DFT results

r2SCAN run on Cu (Fm-3m), relaxed [111] tensile loading at a fixed hydrostatic pressure of 4 GPa, with the pressurized crystal as the stress and strain reference finished: interatomic distance for the most elongated Cu–Cu neighbor pair under 0% tensile strain = 2.507 Å, interatomic distance for the most elongated Cu–Cu neighbor pair under 1% tensile strain = 2.522 Å, interatomic distance for the most elongated Cu–Cu neighbor pair under 2.5% tensile strain = 2.544 Å, interatomic distance for the most elongated Cu–Cu neighbor pair under 5% tensile strain = 2.583 Å, interatomic distance for the most elongated Cu–Cu neighbor pair under 7.5% tensile strain = 2.622 Å, interatomic distance for the most elongated Cu–Cu neighbor pair under 10% tensile strain = 2.663 Å